Task: estimate the rev-vdW-DF2 result for CHC adsorbed on Al/Ir-terminated IrAl(110) (in-plane cell area 1.02 nm²) (remark: not checked against measurements).
Answer: mean reaction energy per adsorbate for forming the adlayer from CH4(g) and H2(g), at 6.8 nm⁻² 3.40 eV, mean reaction energy per adsorbate for forming the adlayer from CH4(g) and H2(g), at 7.8 nm⁻² 3.51 eV, mean reaction energy per adsorbate for forming the adlayer from CH4(g) and H2(g), at 8.8 nm⁻² 3.69 eV and mean reaction energy per adsorbate for forming the adlayer from CH4(g) and H2(g), at 9.8 nm⁻² 3.82 eV

Task: estimate the rev-vdW-DF2 result for O/CoSi2(110) adlayer system with atomic O on the mixed Co/Si termination (in-plane cell area 1.21 nm²) (remark: not checked against measurements; the surface itself rearranges; lies above a mixture of thinner and denser layers in rev-vdW-DF2; may be far too high, as forms that rebuild the surface were set aside).
Answer: ΔE_f per adsorbate at 14.8 nm^-2 vs. O2(g), mean -3.42 eV

Task: estimate the optB88-vdW//rev-vdW-DF2 result for N-terminated ε-TaN(10-11) covered with atomic oxygen (in-plane cell area 1.12 nm²) (remark: not checked against measurements; the surface itself rearranges; lies above a mixture of thinner and denser layers in rev-vdW-DF2).
Answer: ΔE_f per adsorbate at 14.3 nm^-2 vs. O2(g), mean -3.19 eV

Task: estimate the r²SCAN+rVV10//rev-vdW-DF2 result for CH3O adlayer on Si-terminated MnP-type RhSi(011) (b < a < c) (in-plane cell area 1.58 nm²) (remark: not checked against measurements; the surface itself rearranges).
Answer: ΔE_f per adsorbate at θ = 6.3 nm⁻² (ref. CH4(g), H2O(g), H2(g)) 0.01 eV, ΔE_f per adsorbate at θ = 7.6 nm⁻² (ref. CH4(g), H2O(g), H2(g)) 0.15 eV, ΔE_f per adsorbate at θ = 8.8 nm⁻² (ref. CH4(g), H2O(g), H2(g)) 0.31 eV and ΔE_f per adsorbate at θ = 10.1 nm⁻² (ref. CH4(g), H2O(g), H2(g)) 0.47 eV

Task: estimate the optB88-vdW//rev-vdW-DF2 result for an overlayer of (CH3)3CN on Si-terminated TaSi2(10-12) (in-plane cell area 2.04 nm²) (remark: not checked against measurements; the surface itself rearranges; a forced packing, past saturation; may be far too high, as forms that rebuild the surface were set aside).
Answer: ΔE_f per adsorbate at θ = 4.9 nm⁻² (ref. CH4(g), NH3(g), H2(g)) 2.93 eV

Task: estimate the optB88-vdW//rev-vdW-DF2 result for an adlayer of Me-amd on Al-terminated RuAl(100) (1.61 nm² cell, Me-amd: N,N'-dimethylacetamidinate) (remark: not checked against measurements; a forced packing, past saturation).
Answer: ΔE_f per adsorbate at θ = 4.3 nm⁻² (ref. CH4(g), NH3(g), H2(g)) 2.89 eV

Task: estimate the r²SCAN+rVV10//rev-vdW-DF2 result for a layer of adsorbed SiH3 on the Si-terminated PtSi(011) slab (axes labelled so that b < a < c) (in-plane cell area 1.58 nm²) (remark: not checked against measurements; the surface itself rearranges; a forced packing, past saturation).
Answer: mean reaction energy per adsorbate for forming the adlayer from SiH4(g) and H2(g), at 10.8 nm⁻² 0.13 eV

Q: What does RPBE//rev-vdW-DF2 give for OH adsorbed on Al/Co-terminated CoAl(110) (in-plane cell area 0.91 nm²) (remark: not checked against measurements; the surface itself rearranges)?
A: The mean reaction energy per adsorbate for forming the adlayer from H2O(g) and H2(g), at 17.6 nm⁻² is -0.18 eV.

Q: What does optB88-vdW//rev-vdW-DF2 give for atomic C adlayer on Al-terminated NiAl(100) (in-plane cell area 1.0 nm²) (remark: not checked against measurements; the surface itself rearranges; at best metastable in rev-vdW-DF2)?
A: The mean reaction energy per adsorbate for forming the adlayer from CH4(g) and H2(g), at 10.0 nm⁻² is 1.80 eV.

Task: estimate the RPBE//rev-vdW-DF2 result for NH adsorbed on Ni(111) (in-plane cell area 0.85 nm²) (remark: not checked against measurements; the surface itself rearranges; lies above a mixture of thinner and denser layers in rev-vdW-DF2).
Answer: mean reaction energy per adsorbate for forming the adlayer from NH3(g) and H2(g), at 10.6 nm⁻² 0.84 eV

Task: estimate the RPBE//rev-vdW-DF2 result for an adlayer of NH2 on Ir(211) (1.09 nm² cell).
Answer: mean reaction energy per adsorbate for forming the adlayer from NH3(g) and H2(g), at 0.9 nm⁻² -0.83 eV, mean reaction energy per adsorbate for forming the adlayer from NH3(g) and H2(g), at 3.7 nm⁻² -0.56 eV, mean reaction energy per adsorbate for forming the adlayer from NH3(g) and H2(g), at 5.5 nm⁻² -0.33 eV, mean reaction energy per adsorbate for forming the adlayer from NH3(g) and H2(g), at 7.3 nm⁻² -0.07 eV, mean reaction energy per adsorbate for forming the adlayer from NH3(g) and H2(g), at 9.1 nm⁻² 0.08 eV and mean reaction energy per adsorbate for forming the adlayer from NH3(g) and H2(g), at 11.0 nm⁻² 0.21 eV

Q: What does RPBE//rev-vdW-DF2 give for HCOO adsorbed on Rh(211) (in-plane cell area 1.07 nm²)?
A: The ΔE_f per adsorbate at θ = 7.5 nm⁻² (ref. H2O(g), CH4(g), H2(g)) is 2.35 eV, the ΔE_f per adsorbate at θ = 8.4 nm⁻² (ref. H2O(g), CH4(g), H2(g)) is 2.53 eV, the ΔE_f per adsorbate at θ = 9.4 nm⁻² (ref. H2O(g), CH4(g), H2(g)) is 2.79 eV and the ΔE_f per adsorbate at θ = 11.2 nm⁻² (ref. H2O(g), CH4(g), H2(g)) is 3.21 eV.

Task: estimate the RPBE//rev-vdW-DF2 result for the (CH3)3CN adsorbate layer on the mixed Mo–Si termination of tetragonal MoSi2(110) (in-plane cell area 1.25 nm²) (remark: not checked against measurements; a forced packing, past saturation).
Answer: ΔE_f per adsorbate at θ = 4.0 nm⁻² (ref. CH4(g), NH3(g), H2(g)) 4.49 eV

Q: What does r²SCAN+rVV10//rev-vdW-DF2 give for copper (111) substrate carrying an adsorbed layer of atomic hydrogen (in-plane cell area 0.9 nm²) (remark: at best metastable in rev-vdW-DF2)?
A: The ΔE_f per adsorbate at 20.0 nm^-2 vs. H2(g), mean is -0.11 eV and the ΔE_f per adsorbate at 22.2 nm^-2 vs. H2(g), mean is 0.03 eV.

Q: What does RPBE//rev-vdW-DF2 give for NH2 adlayer on Si-terminated C54-TiSi2(111) (in-plane cell area 1.36 nm²) (remark: not checked against measurements; the surface itself rearranges; lies above a mixture of thinner and denser layers in rev-vdW-DF2)?
A: The mean reaction energy per adsorbate for forming the adlayer from NH3(g) and H2(g), at 7.3 nm⁻² is -0.14 eV and the mean reaction energy per adsorbate for forming the adlayer from NH3(g) and H2(g), at 8.8 nm⁻² is -0.04 eV.

Task: estimate the rev-vdW-DF2 result for SiCl(ads) on δ-Ni2Si(100), Ni termination, axes chosen so that b < a < c (in-plane cell area 1.05 nm²) (remark: not checked against measurements; the surface itself rearranges; at best metastable in rev-vdW-DF2).
Answer: ΔE_f per adsorbate at θ = 12.4 nm⁻² (ref. SiH4(g), HCl(g), H2(g)) -1.06 eV